First-principles data

[PBEsol] Ge3Ta5 in #140, +1.2% (001) biaxial strain: V/N = 16.5 Å3/atom